formula	symmetry	case	theory	remark	result
rock-salt HfC	Fm-3m	Bi substituting for Hf, 1 in 16	PET-OMat-S (machine-learned potential)	-	substitution energy 7.69 eV
Y5Te	-	(110) film, about 13 Å thick, with Lu for the outermost Y	DFT-r2SCAN	-	work function 2.93 eV
Rh4NiIn5	P4/mmm	-	HSEsol	-	density of states within about 0.2 eV of the Fermi level 0.294 states/eV per atom
ilmenite-type CuVO3	R-3, #148	Fe at the vanadium position, 1 in 8	r²SCAN+rVV10	-	substitution energy 3.76 eV
Fe2Te	P-3m1	sheet, 2 layers	r²SCAN+SOC	doubtful	work function 3.99 eV
γ2-Mn5Al8	R3m	Sb substituting for Al (next to 7 Al and 5 Mn), 1 in 16	DFT-HSE06	doubtful: it includes the strain energy of another functional's geometry	substitution energy 0.47 eV
ZnCu2Ag12	Immm	-	MACE-MPA-0 (machine-learned potential)	-	volume 17.1 Å³/atom
(100)-oriented Ca2Pd2Ga surface	C2/c, #15	9.5 Å film	DFT-HSE06	-	calculated band gap 0.00 eV
Ca2Pt4ZnSi3	P-4m2, #115	neutral Ca on the Zn site, 40-atom cell	HSE03	-	density of states within about 0.4 eV of the Fermi level 0.435 states/eV per atom
NbAu	Cmme	V substituting for Nb, 1 in 16	PET-OMat-S (machine-learned potential)	-	substitution energy 0.34 eV
Zr2NbPd	P4/mmm	-	SOGGA	-	density of states within about 0.4 eV of the Fermi level 0.943 states/eV per atom
BaMgAu	P4/nmm	(101) surface, 11.9 Å film	DFT-r2SCAN	-	density of states within about 0.2 eV of the Fermi level 0.764 states/eV per atom